Crystal & Space group & Case & Functional & Result \\
\hline
AuB$_3$O$_6$ & C2, monoclinic & on the lattice of LaB3O6 & PBE & DOS within ~0.2 eV of E$_F$ 0.417 states/eV per atom \\
Fe$_3$Co$_3$Ga$_2$C & P4mm, tetragonal & +0.5% biaxial strain in the (001) plane & PBEsol & DOS within ~0.2 eV of E$_F$ 0.706 states/eV per atom; degree of spin polarisation around E$_F$ -59.66 %; largest atomic spin magnetic moment 2.469 μ_B \\